DFT results

compound; symmetry; case; theory; remark; electron effective mass [m_e]
Ba3In2O6; I4/mmm; +1.5% uniaxial strain along [100], other dimensions held; optB88-vdW; -; 0.29
Pb3MgS4; Cmmm; -; DFT (LDA); doubtful: the gap is so narrow that the bands may be inverted; 0.15
MgHgTe2; Pmn21; -; vdW-DF2; -; 0.06
C₂Cu₂N₂SSe; Pm; -; HLE16; -; 2.01